* Rb3BP2 [C2/c]: r2SCAN+rVV10 magnetization M 0.00 μ_B/atom
* TaPb4Se2 [P-3m1]: r2SCAN+rVV10 magnetization M 0.00 μ_B/atom
* Si3Cl4F4 [P1]: r2SCAN+rVV10 magnetization M 0.00 μ_B/atom
* NaYTe2 [R-3m]: HSE06 magnetization M 0.00 μ_B/atom